DFT results

## TmMn6Al6 in Immm
PBE results
formation energy: -0.3 eV per atom

## InGaN2 in Pmc21
PBE+D3(BJ)+SOC results
remark: doubtful: it includes the strain energy of another functional's geometry
formation energy: -0.4 eV per atom